Calculated properties

crystal & space group & method & remark & result \\
\hline
body-centered cubic tungsten & - & WC & - & DOS within ~0.2 eV of E_F 0.462 states/eV per atom; ⟨v_F⟩ 8.140 10⁵ m/s \\
RbPtO6Cl & P312 & DFT (PBEsol) & without LO-TO splitting & highest-frequency Γ mode without LO–TO splitting 727 cm^-1 \\